Simulation summary

LiFe2CrO4 (C2) by PBE0 -> largest local moment 3.41 μ_B, spontaneous magnetization 0.00 T, ferromagnetic stabilization energy relative to the lowest competing magnetic order -5 meV per magnetic atom